First-principles data

Crystal & Case & Method & Remark & Wave number (harmonic) [1/cm] & Harmonic frequency with H replaced by D [1/cm] \\
\hline
(101) surface of α-cristobalite SiO₂ with 4.9 Q³ silanols/nm² & band of the Si-O stretch of OH bonded to Si (the higher in wavenumber of 2 such; one mode per cell) at the reacting site after the step O-Ru(C5H5)(CO)2* + H2O → O-Ru(OH)(CO)2* + CpH (earlier: RuCpEt(CO)2 binds at O-H and loses Et as C2H6), supercell cross-section 1.6 nm² & r2SCAN+rVV10 & such values missed their lab check in r2SCAN+rVV10; the product may have lower forms & 977 & 973 \\